Computed values

- Ni2SnSb [P-6m2], (11-20) surface, 7.8 Å film: LDA workfunction 4.91 eV
- Heusler Ni<sub>2</sub>MnIn, (110) surface, slab thickness = 6.3 Å: PBEsol workfunction 4.64 eV